First-principles data

## As3 Ga5 In1 P3 (P3m1, no. 156), at 1.5 GPa
HSE06@PBE results
computed smallest direct gap: 1.363 eV

## BaSrZr2O6 (Fm-3m)
DFT-PBEsol results
formation energy: -3.39 eV/atom

## DyNiSb (F-43m)
DFT-PBEsol results
density of states within about 0.2 eV of the Fermi level: 2.885 states/eV per atom
mean Fermi velocity: 0.389 10⁵ m/s
spin polarisation near the Fermi level: -95.69 %
largest spin moment on one atom: 4.742 μB

## Heusler TmAu2In
MACE-MPA-0 (machine-learned potential) results
bulk modulus: 89 GPa

## FePtPdNi (Pmmm)
WC results
net magnetic moment: 1.17 μB/atom

## TaSn3Se5Te3 (Pm)
DFT (LDA) results
density of states within about 0.4 eV of the Fermi level: 0.483 states/eV per atom

## Co2Ni5Al7 (P2/m)
MEAM (force field) results
lowest optical phonon at the zone centre (negative if imaginary): 110.9 cm⁻¹

## GeHf2N4 (Pm)
DFT-PBEsol results
computed smallest direct gap: 1.350 eV

## CsBiRe2O8 (P-3m1), +1.5% biaxial strain in the (0001) plane
PET-OMAD-S (machine-learned potential) results
volume: 22.4 Å³/atom

## Ce2 S1 Te1 (P4/mmm, no. 123), +1% equibiaxial strain in (100)
RPBE+D3 results
remark: doubtful
density of states within about 0.2 eV of the Fermi level: 3.434 states/eV per atom
spin polarisation near the Fermi level: 70.66 %

## Pb3C2Ge (P3m1)
PET-OMAD-S (machine-learned potential) results
remark: without LO-TO splitting
highest zone-center phonon frequency: 541 cm-1

## Co1 Hf1 Si4 (Amm2, no. 38)
DFT-PBEsol results
computed band gap: 0.00 eV